Simulation summary

- UAu₂ (space group P6/mmm, hexagonal): r2SCAN D(EF) 0.39 per eV per atom
- CoPtSi₄ (space group P4/mmm, tetragonal): r2SCAN D(EF) 0.20 per eV per atom
- Au₅Zn₇ (space group C2/m, monoclinic): r2SCAN D(EF) 0.25 per eV per atom
- CaPt₃Al₅ (space group Cmcm, orthorhombic): r2SCAN D(EF) 0.35 per eV per atom
- Zr6ZnC4 (space group Cmcm): r2SCAN D(EF) 0.39 per eV per atom
- Y₆Al₃S₁₄ (space group P3, trigonal): r2SCAN D(EF) 0.29 per eV per atom
- La₃RhAg₂In₃ (space group P6̄2m, hexagonal): r2SCAN D(EF) 0.83 per eV per atom
- CaPtSi2 (space group Cmcm): r2SCAN D(EF) 0.29 per eV per atom
- La₆InSe₅ (space group C2/m, monoclinic): r²SCAN+rVV10 D(EF) 0.47 per eV per atom
- Rb₃Mo₁₀O₃₀ (space group C2/m, monoclinic): r²SCAN+U D(EF) 0.013 per eV per atom
- Sr2AuSi3 (space group Fmmm): r2SCAN D(EF) 0.11 per eV per atom
- LuPu₂O₆ (space group Immm, orthorhombic): r²SCAN+U D(EF) 0.12 per eV per atom
- Fe₂CoPd₃ (space group Cmmm, orthorhombic): r2SCAN D(EF) 0.61 per eV per atom
- Ta₃Zn₃N (space group Fd3̄m, cubic): r2SCAN D(EF) 0.52 per eV per atom
- Ag2ZnGaS4 (space group I-4): r2SCAN D(EF) 0.70 per eV per atom
- Ti₃VTe₈ (space group R3̄m, rhombohedral): r²SCAN+rVV10 D(EF) 0.44 per eV per atom
- Sr₂AgZn₃ (space group Imm2, orthorhombic): r2SCAN D(EF) 0.71 per eV per atom
- Sc₃TaFe₈ (space group R3m, rhombohedral): r2SCAN D(EF) 0.34 per eV per atom
- La₆AuN (space group R3̄, rhombohedral): r2SCAN D(EF) 0.69 per eV per atom
- ScNi₄Ge₂ (space group P4₂/mnm, tetragonal): r2SCAN D(EF) 0.89 per eV per atom
- BaMg₂PtAl (space group P4/mmm, tetragonal): r2SCAN D(EF) 0.22 per eV per atom
- CaScPdPt (space group F4̄3m, cubic): r2SCAN D(EF) 0.52 per eV per atom
- Sc₃FeRu₄ (space group P4/mmm, tetragonal): r2SCAN D(EF) 0.73 per eV per atom
- CaIrSiN (space group P4/nmm, tetragonal): r2SCAN D(EF) 0.14 per eV per atom